Computed values

At the r2SCAN+rVV10 level, PtSnF6 in C2/m shows an intralayer electron effective mass of 1.6 m_e, an electron DOS mass m<sub>de</sub> of 5.2 m_e, a 300 K effective density of conduction-band states N<sub>C</sub> of 3e+20 cm^-3, an energy separation to the next conduction band of 2.52 eV, a hole effective mass m<sub>p</sub>* of 12 m_e and an in-plane hole effective mass of 19 m_e. According to r2SCAN+rVV10, monoclinic Cl<sub>6</sub>PaZn in C2/m has an intralayer electron effective mass of 2.8 m_e, an electron DOS mass m<sub>de</sub> of 3.7 m_e, a 300 K effective density of conduction-band states N<sub>C</sub> of 1.8e+20 cm^-3, a gap to the next-higher conduction band in the same spin channel of 0.07 eV, a ΔE from CBM to opposite-spin CBM of 0.50 eV and a valence band DOS mass of 22 m_e. According to r2SCAN+rVV10, triclinic AgB<sub>12</sub>H<sub>12</sub> in P-1 has an intralayer electron effective mass of 1.6 m_e, an electron DOS mass m<sub>de</sub> of 3.7 m_e, a 300 K effective density of conduction-band states N<sub>C</sub> of 1.8e+20 cm^-3, a gap to the next-higher conduction band in the same spin channel of 0.00 eV, a hole effective mass m<sub>p</sub>* of 6.7 m_e and an in-plane hole effective mass of 4.6 m_e. According to r2SCAN+U+rVV10, CdMnI4 in C2/m has an intralayer electron effective mass of 0.44 m_e, an electron DOS mass m<sub>de</sub> of 1.1 m_e, a 300 K effective density of conduction-band states N<sub>C</sub> of 3e+19 cm^-3, a gap to the next-higher conduction band in the same spin channel of 0.70 eV, a hole effective mass m<sub>p</sub>* of 1.1 m_e and an in-plane hole effective mass of 0.76 m_e. At the r2SCAN+rVV10 level, monoclinic MnS<sub>4</sub>Sn in P2/m shows an intralayer electron effective mass of 0.63 m_e, an electron DOS mass m<sub>de</sub> of 1.4 m_e, a 300 K effective density of conduction-band states N<sub>C</sub> of 3.9e+19 cm^-3, a gap to the next-higher conduction band in the same spin channel of 0.27 eV, a hole effective mass m<sub>p</sub>* of 1.1 m_e and an in-plane hole effective mass of 3.3 m_e. According to r2SCAN+rVV10, monoclinic C<sub>7</sub>H<sub>2</sub>AgI<sub>3</sub>O<sub>2</sub> in P2<sub>1</sub>/c has an intralayer electron effective mass of 0.74 m_e, an electron DOS mass m<sub>de</sub> of 0.91 m_e, a 300 K effective density of conduction-band states N<sub>C</sub> of 2.2e+19 cm^-3, an energy separation to the next conduction band of 0.27 eV, a hole effective mass m<sub>p</sub>* of 4.8 m_e and an in-plane hole effective mass of 3.3 m_e. According to r2SCAN+rVV10, triclinic C<sub>18</sub>H<sub>26</sub>Lu<sub>2</sub>N<sub>2</sub>O<sub>20</sub> in P-1 has an intralayer electron effective mass of 8.2 m_e, an electron DOS mass m<sub>de</sub> of 5.0 m_e, a 300 K effective density of conduction-band states N<sub>C</sub> of 2.8e+20 cm^-3, an energy separation to the next conduction band of 0.26 eV, a hole effective mass m<sub>p</sub>* of 20 m_e and an in-plane hole effective mass of 22 m_e. According to r2SCAN+rVV10, monoclinic C<sub>12</sub>H<sub>10</sub>Br<sub>2</sub>FeN<sub>2</sub>O<sub>6</sub> in P2<sub>1</sub>/c has an intralayer electron effective mass of 6.1 m_e, an electron DOS mass m<sub>de</sub> of 4.7 m_e, a 300 K effective density of conduction-band states N<sub>C</sub> of 2.5e+20 cm^-3, a gap to the next-higher conduction band in the same spin channel of 0.00 eV, a ΔE from CBM to opposite-spin CBM of 0.08 eV and an in-plane hole effective mass of 40 m_e.